When an In2La6N(111) slab in Fm-3m (17.5 Å thin film) is calculated with r²SCAN, the surface energy per unit area is 0.80 J m⁻².

We ran r²SCAN on a Sn2PbK2Se4(010) slab in C2/m (8.3 Å thin film) and found that its surface energy per unit area is 0.23 J m⁻².

When a ZnRhMg(001) slab in I4/mmm (20.4 Å thin film) is calculated with r²SCAN, the surface energy per unit area is 0.81 J m⁻².

When the (001) surface of YPo in Fm-3m (15.6 Å film) is calculated with HSE06 (remark: doubtful: it includes the strain energy of another functional's geometry), the surface energy per unit area is 0.10 J m⁻².